Computed values

free-standing (111) slab of polar orthorhombic (Pca21) Hf0.5Zr0.5O2 with 6 cation layers, polar axis c, Hf and Zr in alternate planes, with 1 × (OH⁻ added on the positive face and H⁺ added on the negative face), doped with 2 La for Hf and 1 O vacancy per 45 Å² cell, dopants in the middle layers; LDA on r2SCAN+rVV10 geometries (remark: not checked against measurements; the doped film is only metastable); solution energy (hexagonal La2O3 consumed, monoclinic HfO2 formed) 0.147 eV per La